## a-InGaZnO (In:Ga:Zn = 1:3:2), O atom (of a hydroxyl; neighbours Ga at 1.97 Å (which has 4 O), Zn at 2.00 Å (4 O), Zn at 2.08 Å (4 O); H at 1.013 Å; 1.01 Å from the defect) at interstitial H (charge +1; as a hydroxyl; nearest metals Ga at 2.5 Å, Zn at 2.6 Å, Zn at 2.6 Å, Zn at 2.7 Å and Zn at 2.7 Å)
r²SCAN with a full core hole results
remark: such values missed their lab check; a learned potential made the glass
shift of the onset of the O K-edge absorption (relative to the same atom without the defect): 2.09 eV
shift of the centroid of the O K-edge absorption (relative to the same atom without the defect): 1.09 eV

## amorphous InGaZnO4, O atom (of a hydroxyl; neighbours In at 2.13 Å (which has 5 O), In at 2.19 Å (6 O); H at 0.979 Å; 0.98 Å from the defect) at interstitial H (charge +1; as a hydroxyl; nearest metals Zn at 2.3 Å, In at 2.5 Å, In at 2.6 Å, Ga at 2.8 Å and Zn at 3.0 Å)
LAK with a full core hole on r²SCAN geometries results
remark: such values missed their lab check; a learned potential made the glass
shift of the onset of the O K-edge absorption (relative to the same atom without the defect): 1.88 eV
shift of the centroid of the O K-edge absorption (relative to the same atom without the defect): 0.88 eV

## amorphous In-Ga-Zn oxide (In:Ga:Zn = 4:2:3), O atom (neighbours Ga at 1.89 Å (which has 4 O), Ga at 2.11 Å (5 O), In at 2.16 Å (5 O), Zn at 2.17 Å (4 O); 1.68 Å from the defect) at an O vacancy (charge +2; the missing O was bonded to 1 In, 1 Ga and 1 Zn; nearest metals Zn at 2.0 Å, Ga at 2.5 Å, In at 2.5 Å, Zn at 3.2 Å and Ga at 3.6 Å)
LAK with a full core hole on r²SCAN geometries results
remark: such values missed their lab check; a learned potential made the glass
shift of the onset of the O K-edge absorption (relative to the same atom without the defect): 0.02 eV
shift of the centroid of the O K-edge absorption (relative to the same atom without the defect): -0.09 eV

## a-InGaZnO (In:Ga:Zn = 2:1:2), O atom (of a hydroxyl; neighbours Ga at 2.04 Å (which has 5 O), Ga at 2.07 Å (5 O), Zn at 2.13 Å (5 O); H at 0.974 Å; 0.97 Å from the defect) at interstitial H (charge +1; as a hydroxyl; nearest metals Ga at 2.3 Å, Zn at 2.4 Å, Ga at 2.5 Å, Ga at 2.9 Å and In at 3.3 Å)
r²SCAN with a full core hole results
remark: such values missed their lab check; a learned potential made the glass; includes a lasting rearrangement of the glass
shift of the onset of the O K-edge absorption (relative to the same atom without the defect): 1.87 eV
shift of the centroid of the O K-edge absorption (relative to the same atom without the defect): 1.15 eV

## amorphous indium-gallium oxide (1:1 In:Ga), O atom (neighbours Ga at 1.82 Å (which has 4 O), Ga at 1.90 Å (4 O), In at 2.25 Å (5 O), In at 2.56 Å (7 O); 2.57 Å from the defect) at an O vacancy (charge +2; the missing O was bonded to 2 In and 1 Ga; nearest metals Ga at 2.5 Å, In at 2.5 Å, In at 2.6 Å, Ga at 2.7 Å and In at 3.4 Å)
r²SCAN with a full core hole results
remark: such values missed their lab check; a learned potential made the glass
shift of the onset of the O K-edge absorption (relative to the same atom without the defect): -0.06 eV
shift of the centroid of the O K-edge absorption (relative to the same atom without the defect): -0.22 eV

## amorphous In2O3, O atom (of a hydroxyl; neighbours In at 2.19 Å (which has 5 O), In at 2.25 Å (5 O), In at 2.54 Å (6 O); H at 0.978 Å; 0.98 Å from the defect) at interstitial H (charge +1; as a hydroxyl; nearest metals In at 2.6 Å, In at 2.6 Å, In at 2.6 Å, In at 3.1 Å and In at 3.5 Å)
r²SCAN with a full core hole results
remark: such values missed their lab check; a learned potential made the glass
shift of the onset of the O K-edge absorption (relative to the same atom without the defect): 2.26 eV
shift of the centroid of the O K-edge absorption (relative to the same atom without the defect): 0.83 eV

## amorphous Ga2O3, O atom (neighbours Ga at 1.80 Å (which has 4 O), Ga at 1.82 Å (4 O), Ga at 2.34 Å (4 O); 3.01 Å from the defect) at an O vacancy (charge 0; the missing O was bonded to 3 Ga; nearest metals Ga at 1.1 Å, Ga at 1.7 Å, Ga at 2.6 Å, Ga at 3.1 Å and Ga at 3.5 Å)
r²SCAN with half a core hole results
remark: such values missed their lab check; a learned potential made the glass
shift of the onset of the O K-edge absorption (relative to the same atom without the defect): -0.86 eV
shift of the centroid of the O K-edge absorption (relative to the same atom without the defect): -0.43 eV